Formula, Space group, System, measured, Method, Result
monoclinic Na3Zn4InF12, Pm, -, -, r2SCAN+rVV10, depth of the self-trapped hole's level 2.65 eV; hole self-trapping energy 1.17 eV
tetragonal Ca2Ni14B, P4_2/mnm, -, -, r2SCAN meta-GGA, net magnetic moment 0.36 μB per atom
monoclinic Sc10Ru2Sn5, Cm, -, -, r2SCAN meta-GGA, density 5.48 g/cm³; energy above competing phases 71 meV/atom; cohesive energy 4.72 eV/atom; states at Fermi level 0.55 per eV per atom
orthorhombic ScAl, Pbam, V_Sc⁰, -, r2SCAN meta-GGA, change of the net moment by a vacancy 0.00 μB
SrCa2Al6C6, P-31m, -, -, r2SCAN meta-GGA, shear modulus 113 GPa; Young's modulus 262 GPa
hexagonal Si3N4, P6_3/m, -, Si3N4 (amorphous): band gap 5.0 eV (298 K), HSE06 hybrid DFT, computed band gap 5.54 eV
tetragonal Nb2MoO3, P4/mmm, -, -, DFT (PBEsol), bulk modulus 273 GPa
(010) monoclinic AgMg23Cd7GaO32 surface, Cm, -, -, r2SCAN meta-GGA, surface energy 1.35 J/m²